DFT results

compound	space group	system	theory	remark	result
Ca5AuZn4	P4/mmm, no. 123	neutral Ca monovacancy (site 2 of 3), cell size N_atoms = 40	HSE06	-	density of states within about 0.4 eV of the Fermi level 0.569 states/eV per atom
Ba2TiOF6	Cc, no. 9	Cl on the F site (site 2 of 6), 1 in every 24 substituted	PBEsol	-	lattice constant a 11.40 Å; lattice constant b 9.426 Å; lattice constant c 7.205 Å; mean distance from the doped site to its nearest neighbour 2.363 Å; change in volume per atom 2.477 %
TaNb3Ti2C6	C2/m, no. 12	-	r²SCAN	-	energy of formation -0.85 eV per atom
Ag4Zn2TiGeSe8	C2	-	r²SCAN	-	mean electron mass 0.22 electron masses
MnFeCo4Ni8	Cm, no. 8	-	PBEsol	-	net moment 1.11 μB per atom
Sc3Pt2Ga3	-	(10-10) thin film, film thickness ~12 Å, plane indexed on the ordered lattice	HSE06	-	work function 3.58 eV
fergusonite LaNbO4(110) surface	-	4.9 Å thick film	HSE06	-	mean distance to the nearest neighbour 1.907 Å; distance between the film's outermost nuclei 4.553 Å; shortest distance between two atoms 1.813 Å
Ag3PS4	Pmn21, no. 31	Ga on the Ag site (site 1 of 2), 1 in every 12 substituted	rev-vdW-DF2	doubtful: it includes the strain energy of another functional's geometry	substitution energy 0.03 eV